Calculated properties

Compound & Symmetry & Functional & Result \\
\hline
Am2Bi & I4/mmm & r2SCAN+rVV10 & interband imaginary permittivity ε″ at 3 eV 11; interband imaginary permittivity ε″ at 5 eV 9.1 \\
Pd$_{2}$Zn$_{13}$ & C2/m & r2SCAN & interband imaginary permittivity ε″ at 3 eV 15; interband imaginary permittivity ε″ at 5 eV 4.6 \\
Y$_{8}$As$_{3}$PSe$_{3}$ & R$\bar{3}$m & r2SCAN+rVV10 & interband imaginary permittivity ε″ at 3 eV 6.7; interband imaginary permittivity ε″ at 5 eV 7.7 \\
Li$_{2}$Cd$_{5}$O$_{5}$ & C2/m & r2SCAN & interband imaginary permittivity ε″ at 0.5 eV 2.4; interband imaginary permittivity ε″ at 0.75 eV 4.5; interband imaginary permittivity ε″ at 1 eV 5.4; interband imaginary permittivity ε″ at 1.25 eV 6.3; interband imaginary permittivity ε″ at 1.5 eV 2.5; interband imaginary permittivity ε″ at 2 eV 1.3 \\